Computed values

NaTlS2O8 (C2/m) by r²SCAN => density of states effective mass for electrons 2.0 m0, effective density of states in the conduction band at room temperature 7.2e+19 cm⁻³, splitting between the lowest and second-lowest conduction bands 4.63 eV, m_h 2.7 m0, valence-band density-of-states effective mass 2.8 m0, valence band effective density of states N_v at room temperature 1.2e+20 cm⁻³
SnRhNiLaAs (P4/nmm) by r²SCAN => La 5d PDOS at E_F (states/eV/La atom) 0.61, La 4f PDOS at E_F (states/eV/La atom) 0.11, Ni 3d PDOS at E_F (states/eV/Ni atom) 0.65, Rh 4d PDOS at E_F (states/eV/Rh atom) 0.53, Sn 5s PDOS at E_F (states/eV/Sn atom) 0.051, Sn 5p PDOS at E_F (states/eV/Sn atom) 0.32
SnCd2Cs2Te4 (C2/m) by r2SCAN+rVV10 => m_h* (∥ b) 0.43 m0, hole effective mass at 8 degrees from the crystallographic c direction 0.99 m0, hole effective mass m_h* at 8° from the (100) normal 5.5 m0
AuAgScY (F-43m) by r²SCAN => stiffness coefficient c11 127 GPa, stiffness coefficient c12 74.0 GPa, stiffness coefficient c44 24.5 GPa
Sc4Ir2Cu (R-3m), 193Ir Mössbauer spectrum by r²SCAN => Ir isomer shift relative to Ir metal 2.58 mm/s
Sn6Mn6Lu (P6/mmm) by r²SCAN (remark: metallic, and in good metals electrons carry most of the heat) => ratio of bulk to shear moduli (K/G) 1.31, speed of longitudinal sound waves 4.02 km/s, sound velocity v_T (shear mode) 2.47 km/s, average acoustic velocity 2.72 km/s, T_D 304 K, lower limit of lattice thermal conductivity 0.70 W/(m K)
Pt5SnP (P4/mmm) by r²SCAN => reflectivity at 450 nm 55 %, reflectivity at 550 nm 53 %, reflectivity at 633 nm 50 %, reflectivity at 650 nm 50 %
TiO(SO4)·H2O (P212121) by r2SCAN + SOC => r2SCAN-calculated gap including spin-orbit effects 3.05 eV
Sc8Fe2Ag (Imm2) by r²SCAN => principal component of the electric field gradient at the iron site -6.40 ×10²¹ V/m², η of the EFG at Fe 0.30, principal component of the electric field gradient at the silver site -6.28 ×10²¹ V/m², η of the EFG at Ag 0.15
ScZr5Rh6 (Cmmm) by r²SCAN => bare intraband plasma frequency ħω_p 5.73 eV, minimum unscreened ħω_p over polarizations 5.42 eV, lowest plasmon energy 11.37 eV, negative of the ratio of the real to the imaginary part of the permittivity at 633 nm 0.21, solar absorptance of an opaque sample 40 %, fraction of daylight transmitted by a 10-nm-thick film 43 %
AuCs4Se (I41/amd) by r²SCAN => interband imaginary permittivity ε″ at 3 eV 1.9, interband imaginary permittivity ε″ at 5 eV 4.1
Ba2RhPd3Sn4 (P-4m2) by r²SCAN => principal component of the electric field gradient at the barium site -0.28 ×10²¹ V/m², η of the EFG at Ba 0.45, unsigned quadrupole coupling constant (QCC) of Ba 1.58 MHz, highest zero-field quadrupole resonance frequency of the Ba nuclei 0.817 MHz, principal component of the electric field gradient at the rhodium site 2.04 ×10²¹ V/m², η of the EFG at Rh 0.00